Calculated properties

## Cu$_2$O (red copper oxide) (Pn-3m, No. 224)
PBE+U results
aggregate compressional wave velocity V$_P$: 4.217 km s⁻¹
aggregate shear-wave velocity V$_S$: 0.695 km s⁻¹
θ$_D$ from the mean sound velocity: 99.07 K
expt.: longitudinal speed of sound = 4.5 km/s (single crystal), Debye temperature = 188 K

## ZrO$_2$ (zirconium(IV) oxide), (100)-cut slab, about 8 Å thick, with Se for the outermost O
DFT-PBEsol results
theoretical lowest direct band-gap energy E$_{dir}$: 1.991 eV

## MoSeTe (Pnma, No. 62), two-dimensional structure, 3 layers
r2SCAN+D3(BJ) results
valence band maximum below the vacuum level: 5.0 eV

## Fe$_9$Co$_7$ (Pm-3m, No. 221), substitutional zinc on the iron site (Zn$_\text{Fe}$) (next to 8 Fe), 1 in 18
DFT-PBEsol results
unit-cell parameter a: 5.609 Å
mean dopant–neighbour distance over the 8 closest atoms: 2.470 Å
per-atom volume change ΔV/V$_0$: 0.454 %